{"formula": "BeZnCdTe3", "sg": "Cc", "xc": "HSE06", "remark": "doubtful: it includes the strain energy of another functional's geometry", "energy relative to the composition-weighted average of BeZn2Te3 and BeCd2Te3 in their Imm2 forms [meV atom⁻¹]": 4.447}
{"formula": "triclinic CdZn3Be2Te6", "sg": "P1, No. 1", "xc": "GGA-PBE", "remark": "doubtful: it includes the strain energy of another functional's geometry", "energy relative to the composition-weighted average of BeZn2Te3 and BeCd2Te3 in their Imm2 forms [meV atom⁻¹]": 4.608}